Formula & Symmetry & System & Theory & Remark & Result \\
\hline
rock-salt YS (001) surface & Fm$\bar{3}$m & 10.9 Å film & PBEsol & - & density of states N(E) averaged over approximately E$_{F}$ ± 0.2 eV 0.488 states/eV per atom \\
Ta$_{2}$C & - & (11$\bar{2}$0) surface slab, about 8 Å thick, with Nb for the outermost Ta & r2SCAN & - & density of states N(E) averaged over approximately E$_{F}$ ± 0.2 eV 0.725 states/eV per atom \\
ScTe$_{2}$Sb$_{3}$Se & R3m & - & r2SCAN+D3(BJ)-ATM & doubtful & density of states N(E) averaged over approximately E$_{F}$ ± 0.2 eV 0.110 states/eV per atom \\
Pd2GeSi & P21 & (100) surface, 4.9 Å film & PBEsol & - & density of states N(E) averaged over approximately E$_{F}$ ± 0.2 eV 0.276 states/eV per atom \\
MnV (110) surface & Pm$\bar{3}$m & 8.1 Å film & PBEsol & doubtful & density of states N(E) averaged over approximately E$_{F}$ ± 0.2 eV 1.129 states/eV per atom \\
Nb$_{5}$Ti$_{2}$ (110) surface & C2/m & 13.5 Å film & PBE & - & density of states N(E) averaged over approximately E$_{F}$ ± 0.2 eV 1.542 states/eV per atom \\
Co$_{3}$Ru$_{2}$Si$_{5}$ (110) surface & P4/mmm & 8.1 Å film & PBEsol & - & density of states N(E) averaged over approximately E$_{F}$ ± 0.2 eV 0.510 states/eV per atom \\
Ru2Rh & C2/c & (001) surface, 6.4 Å film & r2SCAN & - & density of states N(E) averaged over approximately E$_{F}$ ± 0.2 eV 1.381 states/eV per atom \\
B2 AlRh (110) surface & - & 8.5 Å film & LDA & - & density of states N(E) averaged over approximately E$_{F}$ ± 0.2 eV 0.428 states/eV per atom \\
In$_{2}$Pd & - & (010) surface slab, about 7 Å thick ({100} on the underlying tetragonal axes), with Ga for the outermost In & WC & doubtful & density of states N(E) averaged over approximately E$_{F}$ ± 0.2 eV 0.362 states/eV per atom \\
ordered NiGe$_{0.5}$Si$_{0.5}$ (100) surface & Pmn2$_{1}$ & 6.7 Å film & PBE & - & density of states N(E) averaged over approximately E$_{F}$ ± 0.2 eV 0.425 states/eV per atom \\
RhTi (11$\bar{2}$0) surface & R$\bar{3}$m & 5.9 Å film & PBEsol & - & density of states N(E) averaged over approximately E$_{F}$ ± 0.2 eV 1.038 states/eV per atom \\
Sn$_{8}$AuPt (010) surface & C222 & 11.8 Å film & r2SCAN & - & density of states N(E) averaged over approximately E$_{F}$ ± 0.2 eV 0.436 states/eV per atom \\
Sc2VN3 & P-3m1 & - & LDA & - & density of states N(E) averaged over approximately E$_{F}$ ± 0.2 eV 0.267 states/eV per atom; polycrystalline shear modulus in the Voigt-Reuss-Hill approximation 196.6 GPa; VRH Young's modulus 476.4 GPa; C11 525.5 GPa; C12 145.7 GPa; C13 150.1 GPa \\
Hf$_{2}$Si & I4/mcm & - & LDA & - & density of states N(E) averaged over approximately E$_{F}$ ± 0.2 eV 0.418 states/eV per atom \\
C54-TiSi$_{2}$ (010) surface & - & 6.1 Å film & LDA & - & density of states N(E) averaged over approximately E$_{F}$ ± 0.2 eV 0.629 states/eV per atom \\
Sn$_{8}$AuPd (010) surface & C222 & 5.9 Å film & PBE & doubtful & density of states N(E) averaged over approximately E$_{F}$ ± 0.2 eV 0.199 states/eV per atom \\
PdRh (110) surface & P4/mmm & 7.7 Å film & PBEsol & - & density of states N(E) averaged over approximately E$_{F}$ ± 0.2 eV 1.823 states/eV per atom \\
L10 AuPd (110) surface & - & 10.0 Å film & PBEsol & doubtful & density of states N(E) averaged over approximately E$_{F}$ ± 0.2 eV 0.868 states/eV per atom \\
Hg$_{2}$Sr$_{3}$ (100) surface & P4/mbm & 4.6 Å film & r2SCAN+SOC & - & density of states N(E) averaged over approximately E$_{F}$ ± 0.2 eV 0.688 states/eV per atom \\
Cd$_{3}$Au (111) surface & Pm$\bar{3}$m & 9.8 Å film & revPBE & doubtful & density of states N(E) averaged over approximately E$_{F}$ ± 0.2 eV 0.319 states/eV per atom \\
Ni2Si & Pnma & (001) surface, 7.0 Å film & PBEsol & - & density of states N(E) averaged over approximately E$_{F}$ ± 0.2 eV 0.498 states/eV per atom \\
PbCdTe2 & R-3m & - & r2SCAN+rVV10 & doubtful & density of states N(E) averaged over approximately E$_{F}$ ± 0.2 eV 0.045 states/eV per atom \\
MnV$_{2}$ (0001) surface & P$\bar{3}$m1 & 7.8 Å film & LDA & doubtful & density of states N(E) averaged over approximately E$_{F}$ ± 0.2 eV 1.059 states/eV per atom \\
ordered Ta$_{0.5}$Nb$_{0.5}$C (11$\bar{2}$0) surface & P$\bar{6}$m2 & 9.2 Å film & PBE & - & density of states N(E) averaged over approximately E$_{F}$ ± 0.2 eV 0.550 states/eV per atom \\
alpha-Zr (10$\bar{1}$1) surface & P6$_{3}$/mmc & 14.8 Å film & PBE & - & density of states N(E) averaged over approximately E$_{F}$ ± 0.2 eV 1.324 states/eV per atom \\
VO$_{2}$ & - & (100) surface slab, about 11 Å thick & r2SCAN & - & density of states N(E) averaged over approximately E$_{F}$ ± 0.2 eV 0.618 states/eV per atom \\
CuPt-ordered GaAs$_{0.5}$Sb$_{0.5}$ (11$\bar{2}$0) surface & R3m & 6.2 Å film & PBEsol & doubtful & density of states N(E) averaged over approximately E$_{F}$ ± 0.2 eV 0.070 states/eV per atom \\
VGe2Sb & R3m & (11-20) surface, 5.5 Å film & PBEsol & - & density of states N(E) averaged over approximately E$_{F}$ ± 0.2 eV 0.505 states/eV per atom \\
L12 PdFe$_{3}$ (111) surface & - & 8.5 Å film & vdW-DF & - & density of states N(E) averaged over approximately E$_{F}$ ± 0.2 eV 1.148 states/eV per atom; spin polarization around the Fermi energy -75.58 %; largest single-site spin moment (m$_{max}$) 2.863 μB \\
NbTiO$_{4}$ (010) surface & Cmmm & 13.6 Å film & WC & - & density of states N(E) averaged over approximately E$_{F}$ ± 0.2 eV 0.581 states/eV per atom \\
MoCoSi & F-43m & (110) surface, 3.9 Å film & PBE & - & density of states N(E) averaged over approximately E$_{F}$ ± 0.2 eV 1.144 states/eV per atom; spin polarization around the Fermi energy -5.48 %; largest single-site spin moment (m$_{max}$) 0.081 μB \\